{"compound": "GaAl2B2P2N3", "space_group": "Cm", "method": "PBEsol", "D(E) averaged from about 0.4 eV below to about 0.4 eV above EF [states/eV per atom]": 0.102}
{"compound": "FePt₄(1 1 0) surface", "space_group": "No. 87", "system": "film 4.3 angstroms in thickness", "method": "PBEsol", "D(E) averaged from about 0.2 eV below to about 0.2 eV above EF [states/eV per atom]": 1.568, "spin polarization near the Fermi level [%]": -16.28, "highest spin magnetic moment among all atomic sites [μ_B]": 3.184}
{"compound": "Sr₂YScAg₂S₂Se₄", "space_group": "No. 12", "method": "r2SCAN", "electron effective mass m* [m_e]": 0.84}
{"compound": "HfRh3Ge2", "space_group": "P63/mmc", "system": "Ta substituting for Hf, 1 in 6", "method": "HISS", "D(E) averaged from about 0.4 eV below to about 0.4 eV above EF [states/eV per atom]": 0.190}
{"compound": "Ta₃V₇Ge₆", "space_group": "No. 189", "method": "PBEsol", "D(E) averaged from about 0.4 eV below to about 0.4 eV above EF [states/eV per atom]": 0.728}
{"compound": "MgLaPd₂Al(1 0 0) surface", "space_group": "No. 129", "system": "film 6.4 angstroms in thickness", "method": "PBEsol", "surface energy σ [J/m^2]": 1.19}
{"compound": "T′-phase CuLa2O4", "system": "B on the Cu site, 1 in 5", "method": "HSE06", "D(E) averaged from about 0.4 eV below to about 0.4 eV above EF [states/eV per atom]": 0.075}
{"compound": "Mo₄C₃Si", "space_group": "No. 25", "system": "neutral Si(C) defect (site 3 of 3), 32-atom simulation cell", "method": "PBEsol", "D(E) averaged from about 0.4 eV below to about 0.4 eV above EF [states/eV per atom]": 0.372}
{"compound": "Ga4Al4N7As", "space_group": "Cm", "method": "PET-OMAD-S (machine-learned potential)", "Voigt–Reuss–Hill shear modulus [GPa]": 83.53, "Young's modulus E in the Hill approximation [GPa]": 212.6, "Poisson's ratio (Voigt–Reuss–Hill average)": 0.273, "calculated Vickers hardness (empirical relation) [GPa]": 12.61}
{"compound": "Ge7Si4C", "space_group": "Cm", "system": "neutral Ge vacancy (site 4 of 7), 36-atom cell, from the pure elements", "method": "PBEsol", "defect formation enthalpy ΔHf [eV]": 2.78}
{"compound": "YbAl₂Ge₂", "system": "(0001) slab, ~14 Å thick, outermost Al replaced by Cd", "method": "r2SCAN", "remark": "4f levels left out", "calculated VBM–CBM gap [eV]": 0.00}
{"compound": "ordered Ca₃Sn₀.₅Si₀.₅O", "space_group": "No. 123", "method": "PBEsol", "average volume per atom [A^3/atom]": 21.0}
{"compound": "ordered InP₀.₇₅Sb₀.₂₅", "space_group": "No. 1", "system": "Ge(Sb) defect, substitution level 1/4", "method": "PBEsol", "calculated energy gap between occupied and unoccupied states [eV]": 0.000}
{"compound": "CuAsTe₃", "space_group": "No. 36", "method": "MACE-MPA-0 (machine-learned potential)", "heat of formation [eV per atom]": -0.02}
{"compound": "V₂MoCo", "space_group": "No. 225", "system": "neutral v(Mo) defect, 32-atom simulation cell", "method": "r2SCAN", "average outward movement of the atoms coordinating the defect site [angstrom]": -0.109, "largest atomic shift in the host crystal [angstrom]": 0.109}
{"compound": "Fe3CoNi", "space_group": "P4mm", "method": "HSE06", "remark": "doubtful: it includes the strain energy of another functional's geometry", "heat of formation [eV per atom]": -0.01}
{"compound": "MnV₂ZrO₆", "space_group": "No. 146", "system": "Mg(V) defect (site 1 of 2), substitution level 1/8", "method": "r2SCAN", "calculated largest energy gap near the Fermi level [eV]": 0.374, "calculated energy gap between occupied and unoccupied states [eV]": 0.000}
{"compound": "In₂HfO₅", "space_group": "No. 63", "method": "r2SCAN", "electron effective mass m* [m_e]": 0.34}
{"compound": "Sr₂CaGa₂P₄", "space_group": "No. 1", "method": "SCAN+rVV10", "electron effective mass m* [m_e]": 0.41}
{"compound": "Mg₃Rh₃Ge", "space_group": "No. 166", "method": "HSE06", "D(E) averaged from about 0.4 eV below to about 0.4 eV above EF [states/eV per atom]": 0.149}
{"compound": "NaCaClBr₂(1 0 0) surface", "space_group": "No. 63", "system": "film 6.2 angstroms in thickness", "method": "PBEsol", "surface energy σ [J/m^2]": 0.34}
{"compound": "L12 TiPd₃", "system": "Zn(Pd) defect, substitution level 1/24", "method": "r2SCAN", "D(E) averaged from about 0.4 eV below to about 0.4 eV above EF [states/eV per atom]": 1.066}
{"compound": "MnBiS₂Br", "space_group": "No. 12", "system": "neutral Bi(S) defect (3-fold site), 30-atom supercell, elemental reference states", "method": "HSE06", "remark": "not the ground state; doubtful: it includes the strain energy of another functional's geometry", "defect formation enthalpy ΔHf [eV]": 2.53}
{"compound": "CoPt₂Cu", "space_group": "No. 123", "method": "PET-OMat-S (machine-learned potential)", "heat of formation [eV per atom]": -0.13}